According to DFT (PBEsol), the AlBN2 (11-20) surface (P3m1, trigonal) (5.7-Å-thick slab) has an electron affinity of 2.79 eV.

At the DFT (PBEsol) level, the HgMg3STe3 (11-20) surface (P3m1, trigonal) (8.9-Å-thick slab) shows an electron affinity of 3.79 eV.

At the PBE+D3(BJ) level, a free-standing 2D crystal of 3R-GaSe (3-layer) shows an electron affinity of 4.02 eV. As measured, GaSe (phase not stated) has an electron affinity of 3.35 eV.

At the hybrid DFT (HSE06) level, the ZnMg2O3 (001) surface (Immm, orthorhombic) (4.5-Å-thick slab) shows an electron affinity of 2.99 eV.